DFT results

crystal	functional	remark	result
P63/mcm Mn5Ge3(0001) on P63mc InN(0001)B, fit 2	r²SCAN+rVV10	this method failed a lab check: work of separation	work of separation (WoS) 2.81 J m⁻²
Ir(111) on Nb2O5(100) (B-type pentoxide structure)	r²SCAN+rVV10	this method failed a lab check: a work of adhesion's change between two substrates	interfacial cleavage energy 1.12 J m⁻²; work of adhesion (capped at twice the metal surface energy) 1.12 J m⁻²; contact angle θ 128 °
Fm-3m SrF2(111) on Pm-3m CsPbF3(100)	r²SCAN+rVV10	-	work of separation (WoS) 0.417 J m⁻²; shortest nearest-neighbour distance across the interface 2.54 Å; potential step due to the interface dipole 1.60 eV
AgScO<sub>2</sub> (0001)/AgGaTe<sub>2</sub> (103) interface	r²SCAN+rVV10	-	work of separation (WoS) 1.41 J m⁻²; shortest nearest-neighbour distance across the interface 1.87 Å; potential step due to the interface dipole -2.21 eV
Dy (0001)/TiSi (001) interface	r²SCAN+rVV10	-	work of separation (WoS) 3.11 J m⁻²; shortest nearest-neighbour distance across the interface 2.87 Å; work function of Dy minus that of TiSi -0.691 eV
Cu (100)/SrPd<sub>2</sub> (100) interface	r²SCAN+rVV10	-	work of separation (WoS) 2.63 J m⁻²; shortest nearest-neighbour distance across the interface 2.49 Å; work function of Cu minus that of SrPd<sub>2</sub> 0.735 eV
P6/mmm ZrB2(0001) on P63mc AlN(11-20), fit 4	r²SCAN+rVV10	this method failed a lab check: work of separation	work of separation (WoS) 2.81 J m⁻²
P63/mmc Nb2AlC(0001) on R-3c GaF3(01-12)	r²SCAN+rVV10	this method failed a lab check: work of separation	work of separation (WoS) 2.11 J m⁻²